First-principles data

KSnSb (space group P63mc), (10-10) surface by r²SCAN+rVV10 => E_surf 0.51 J m-2
Fe2Pd6Cu (space group Fmmm), (001) surface by r²SCAN => E_surf 1.77 J m-2
HoCoSn (101) surface (space group #62) by r²SCAN => E_surf 1.10 J m-2
Nb₃CuB₃ (021) surface (space group #63) by r²SCAN => E_surf 3.24 J m-2
BeGeP₂ (001) surface (space group #51) by r²SCAN => E_surf 1.04 J m-2
PbLa₂O₅ (210) surface (space group #62) by r²SCAN => E_surf 0.68 J m-2
MnFeGe2 (space group P21), (010) surface by r²SCAN => E_surf 0.99 J m-2
chalcopyrite magnesium silicon phosphide (110) surface (space group #122) by r²SCAN => E_surf 0.90 J m-2